First-principles data

[harmonic transition-state theory on rev-vdW-DF2] the reaction CH3C(CH)CHC(C)CH2* → CH3C(C)CHC(C)CH2* + H* on Ru(10-15) (remark: this method missed its lab check on barriers): log10 of the rate constant of the forward reaction in s⁻¹ at 200 °C = 8.1, log10 of the rate constant of the forward reaction in s⁻¹ at 300 °C = 9.0, log10 of the rate constant of the forward reaction in s⁻¹ at 400 °C = 9.7, log10 of the reverse rate coefficient in s⁻¹ per surface site at 300 °C, for unit coverages of the reacting species = -0.7
[harmonic transition-state theory on RPBE//rev-vdW-DF2] the reaction cyclo[C(C)CHCHCHCH]* → CHCHCHCHCC* on Mo(110): log10 of the rate constant of the forward reaction in s⁻¹ at 200 °C = 8.9, log10 of the rate constant of the forward reaction in s⁻¹ at 300 °C = 9.6, log10 of the rate constant of the forward reaction in s⁻¹ at 400 °C = 10.1, decadic logarithm of the backward rate coefficient in s⁻¹ at 300 °C = 4.4